DFT results

formula & symmetry & theory & remark & E$_f$ [eV per atom] \\
\hline
ordered ZnSe$_{0.5}$Te$_{0.5}$ & P$\bar{4}$m2 & mBEEF & - & -0.61 \\
ordered Ga$_{0.5}$Al$_{0.5}$Sb & P2/m & DFT-PBEsol & - & 0.00 \\
TaAs$_2$ & P6$_2$22 & OFR2 & - & -0.10 \\
Ge$_5$SSe$_2$Te$_2$ & R3m & LAK & doubtful: it includes the strain energy of another functional's geometry & -0.01 \\